First-principles data

KCu₁₁P₄O₁₆ [Cm] by r²SCANh => net magnetic moment μ 0.00 μB per atom
Ti₆Sr₂O₁₃ [C2/m] by DFT-r2SCAN => ρ_calc 4.33 g cm⁻³, decomposition energy ΔE_d (compound minus competing phases) 8 meV/atom, cohesive energy of the solid 6.62 eV/atom